Computed values

Q: What does PET-OMAD-S (machine-learned potential) give for TaWSi2As2 [P4mm]?
A: The Hill shear modulus is 87.70 GPa, the E_Hill is 223.9 GPa, the C11 is 227.8 GPa, the C12 is 134.4 GPa, the C13 is 118.7 GPa and the C33 is 315.6 GPa.